{"compound": "triclinic BiTaO4", "space_group": "P-1", "system": "for T = 300 K", "method": "r²SCAN", "50% quantile of the κL-weighted phonon frequency distribution for a 100 nm grain size [1/cm]": 69, "90% quantile of the κL-weighted phonon frequency distribution for a 100 nm grain size [1/cm]": 346}
{"compound": "BaNi2Ge", "space_group": "Pmmn", "method": "r²SCAN", "phonon free energy Fph(50 K) [meV per atom]": 27, "phonon free energy Fph(100 K) [meV per atom]": 21, "phonon free energy Fph(200 K) [meV per atom]": -1, "phonon free energy Fph(298 K) [meV per atom]": -35, "phonon free energy Fph(600 K) [meV per atom]": -182, "phonon free energy Fph(1000 K) [meV per atom]": -436}